First-principles data

Crystal  Symmetry  Case  Theory  Remark  Result
Ru5Si3  Pbam  +1.6% biaxial strain in the (001) plane  GGA-PBEsol  -  volume per atom 13 Å³ per atom
layered perovskite KLaTiO4  -  -  GGA-PBEsol  without LO-TO splitting  highest optical phonon frequency at Γ 862 1/cm